Q: What does LAK on r2SCAN geometries give for a Ga atom (bonded to 4 O; 3.52 Å from the defect) at interstitial H (charge -1; as a hydroxyl; nearest metals Ga at 2.6 Å, Ga at 2.6 Å, Ga at 2.8 Å, Ga at 2.9 Å and Ga at 3.1 Å) in a-Ga₂O₃ (remark: such values missed their lab check; a learned potential made the glass; metals trap two of the electrons, and in HSE06 such forms are almost never as stable as charge +1; includes a lasting rearrangement of the glass)?
A: The C_Q(⁷¹Ga) is -8.5 MHz.

Task: estimate the ωB97M-V//ωB97X-D3(BJ) result for vapor-phase HI addition to MoOF₄ producing Mo(OH)F₄I (remark: not checked against measurements).
Answer: enthalpy change from reactants to products at 298 K 79.3 kJ mol⁻¹, free enthalpy of reaction Δ_rG at 100 °C and 1 bar 127.8 kJ mol⁻¹, free enthalpy of reaction Δ_rG at 200 °C and 1 bar 141.2 kJ mol⁻¹, free enthalpy of reaction Δ_rG at 300 °C and 1 bar 154.4 kJ mol⁻¹ and free enthalpy of reaction Δ_rG at 400 °C and 1 bar 167.5 kJ mol⁻¹